O₂* → 2 O* on CH₂CHCH₂-precovered Rh(211) (2.8 CH₂CHCH₂/nm²), surface cell area 1.07 nm² by harmonic transition-state theory on rev-vdW-DF2 (remark: this method missed its lab check on clean surfaces' barriers) -> log10 of the forward rate constant in s⁻¹ (200 °C) 10.6, log10 of the forward rate constant in s⁻¹ (300 °C) 11.1, log10 of the forward rate constant in s⁻¹ (400 °C) 11.4